With LDA on r²SCAN+rVV10 geometries, we obtain for a freestanding rutile-type TiO2 (P42/mnm) nanosheet with (001) faces and a thickness of 10 cation layers (2×2 slab, 4 NH replacing as many O per surface per 84 Å² cell) (remark: not checked against measurements; sensitive to the arrangement of H) an absolute difference in E_vac between the top and bottom surfaces of 0.02 eV. Calculations on a single Rh adatom on bare wurtzite ZnO(10-10) with transition-state theory on HSE06//r²SCAN+rVV10 with r²SCAN+rVV10's prefactor (remark: the same calculation in r2SCAN+rVV10 missed its lab check on barriers) yield a site-to-site jump frequency per path along the easiest direction at 25 °C of 1.1e+10 s⁻¹ and a site-to-site jump frequency per path along the easiest direction at 100 °C of 3e+10 s⁻¹. With PBE0-D3(BJ)//ωB97X-D3(BJ), we obtain for the gas-phase dissociation RhCp(CO)(NCMe) → Rh(CO)(NCMe) + Cp (NCMe: acetonitrile) (remark: not checked against measurements) a ΔE_diss(0 K) of 2.96 eV. Calculations on a neutral Br atom interacting with a neutral Cd atom in vacuum (unrestricted formalism, lowest electronic state obtained) with scalar-relativistic r²SCAN yield an excess of α over β electrons at an interatomic distance of 0.3 Å of 1, an excess of α over β electrons at an interatomic distance of 0.35 Å of 1, an excess of α over β electrons at an interatomic distance of 0.6 Å of 1, an excess of α over β electrons at an interatomic distance of 0.7 Å of 1, an excess of α over β electrons at an interatomic distance of 0.8 Å of 1 and an excess of α over β electrons at an interatomic distance of 0.9 Å of 1. With ωB97M-V/C-PCM//B3LYP-D4, we obtain for bond-breaking attack by aqueous F⁻ on the Si–O bond of the Hf-silicate model cluster Si(OH)3–OHf(OH)3 (associative attack at 1 molar etchant, with 3 more water molecules included explicitly) (remark: this method missed its lab check; includes the metal's uptake of water; the metal may hold too few waters; forms with a further bridge, which can be much lower, were left out) a G(reactant complex) − G(separated reactants) at 25 °C of -80.4 kJ/mol, a Gibbs free energy of the first transition state (Si-F bond formation) relative to the separated reactants at 25 °C of -8.1 kJ/mol, a G_rel of the intermediate (adduct, 25 °C, separated reactants as reference) of -50.8 kJ/mol, a free energy of the second transition state (Si–O bond breaking) relative to the isolated reactants at 25 °C of -30.4 kJ/mol and a free energy of the product complex with respect to the isolated reactants at 25 °C of -56.4 kJ/mol. Calculations on [MoO2(O2)2]2- + H2O2 = [MoO(O2)3]2- + H2O (aqueous) (ligand, in any protonation state: peroxide) with ωB97M-V/SMD//B3LYP-D4 with 12 explicit outer waters plus a DLPNO-CCSD(T) correction found without them (remark: not checked against measurements, and ωB97M-V/SMD's mean absolute error on binding constants is 1.8 log units) yield a common logarithm of the reaction equilibrium constant at 25 °C of 3.1. With PBEsol on HSE06 geometries, we obtain for B incorporated on the Si sublattice in α-quartz SiO2 (charge 0, spin 1/2, about C1 symmetry, nucleus: O with 2 Si at 1.60 to 1.62 Å, 2.59 Å from the atom with the most spin) an isotropic part of the ¹⁷O hyperfine tensor of -0.03 MHz, a ¹⁷O anisotropic hfi parameter (A∥ − a)/2 of -13.9 MHz, a ¹⁷O nuclear quadrupole coupling e²Qq/h of -4.77 MHz and a Voronoi atomic spin population ρ of 0.081 electrons. Calculations on the gas-phase ion-pair formation e⁻ + BCl2(dmae) → BCl2⁻ + dmae⁺ (rearranged) + e⁻ (dmae: 2-dimethylaminoethoxo) with r²SCAN-D4//ωB97X-D3(BJ) (remark: not checked against measurements) yield a 0 K thermochemical threshold energy of 9.89 eV. Calculations on SiH2(NEt2)2 adsorbed on hydroxylated bixbyite Y2O3(111), with 3.1 bridging OH per nm² (molecular adsorbate, areal density 0.52 nm⁻²) with r²SCAN+rVV10 yield a closest bonding distance of adsorbate N to surface Y of 2.80 angstrom, a closest bonding distance of adsorbate H to surface Y of 2.35 angstrom, a closest bonding distance of adsorbate Si to surface O of 1.70 angstrom, a largest adsorption-induced change in Si-N bond length of 0.132 angstrom, a largest adsorption-induced change in Si-H bond length of 0.093 angstrom and a largest adsorption-induced change in C-N bond length of 0.015 angstrom. Calculations on the bond scission of adsorbed RhCl2 that gives RhCl* and Cl* on rhodium (111) with RPBE//rev-vdW-DF2 yield an Ea from the adsorbed reactant of 0.29 eV. With PBEsol, we obtain for Rh/W(110) (single adatom) (no chemical reaction with the support) (remark: the same calculation in r2SCAN+rVV10 missed its lab check) a binding energy relative to the free atom (positive = bound) of 7.09 eV. With r²SCAN+rVV10, we obtain for Al-substituted polar orthorhombic HfO2 with Al on 6.25% of cation sites and 1.56% of the O sites vacant to compensate it (one Hf30Al2O63 quasi-random supercell as a single-domain (111) film, equibiaxial strain of +2%, Voigt axes set with 1 on the long axis and 3 on the polarization vector counted from the fluorite structure) (remark: not checked against measurements) an elastic stiffness constant C11 of 299 GPa, an elastic stiffness constant C22 of 381 GPa, an elastic stiffness constant C33 of 381 GPa, an elastic stiffness constant C23 of 131 GPa, an elastic stiffness constant C13 of 79 GPa and an elastic stiffness constant C12 of 126 GPa.